## V5Ge3B (space group No. 193), (11-20) slab
r2SCAN results
E_surf: 2.08 J/m^2

## PaZrCo (space group No. 70), (0 1 1) slab, non-spin-polarized
r2SCAN results
E_surf: 1.73 J/m^2

## MgPd5Sb (space group No. 123), (1 1 2) slab
r2SCAN results
E_surf: 1.26 J/m^2

## ZrZn (space group No. 221), (1 1 1) slab
r2SCAN results
E_surf: 1.94 J/m^2

## Ba2MnRuO6 (space group No. 12), (1 1 -2) slab
r2SCAN results
E_surf: 0.95 J/m^2

## BiSc2O2 (space group No. 139), (0 0 1) slab
r2SCAN results
E_surf: 0.81 J/m^2

## CuZn3InS5 (space group No. 1), (0 1 1) slab
r2SCAN results
E_surf: 0.48 J/m^2

## Mg7HgCd24Te32 (space group Fmm2), (100) surface
r2SCAN results
E_surf: 0.29 J/m^2

## Cu3In3O8 (space group No. 12), (4 0 -1) slab
r2SCAN results
E_surf: 1.01 J/m^2

## CoOs (space group No. 51), (0 1 1) slab
r2SCAN results
E_surf: 2.70 J/m^2

## Mg2ZnS3 (space group No. 9), (1 3 -3) slab
r2SCAN+rVV10 results
E_surf: 0.74 J/m^2

## alpha-cristobalite silicon(IV) oxide (space group No. 92), (1 0 1) slab
r2SCAN results
E_surf: 1.19 J/m^2
lab value: SiO2 (phase not stated): mean surface energy 0.287 J/m²